K3OsNb2O9 (space group P6_3/mmc) by r²SCAN -> V/N 12.8 Å³/atom
NdInVN3 (space group P4/mmm) by r²SCAN -> V/N 14.2 Å³/atom
FeNiGe (space group Pnma), treated as non-magnetic by r²SCAN -> V/N 11.4 Å³/atom
TiVAl4 (space group I4_1md) by r²SCAN -> V/N 15.0 Å³/atom
CoPd7S2 (space group P1) by r²SCAN -> V/N 14.6 Å³/atom
Fe2Rh (space group Pmma) by r²SCAN -> V/N 12.9 Å³/atom
Sr3HfO5 (space group C2) by r²SCAN -> V/N 15.9 Å³/atom
Tl2InTaS5 (space group P-1) by r²SCAN -> V/N 27.5 Å³/atom
Fe3TaSe5 (space group P-1) by r2SCAN+rVV10 -> V/N 21.4 Å³/atom
Ag3ZnO2 (space group P-4m2) by r²SCAN -> V/N 14.6 Å³/atom
ZrPd2 (space group I4/mmm) by r²SCAN -> V/N 17.2 Å³/atom
MgIn2Ga (space group Cmcm) by r²SCAN -> V/N 23.5 Å³/atom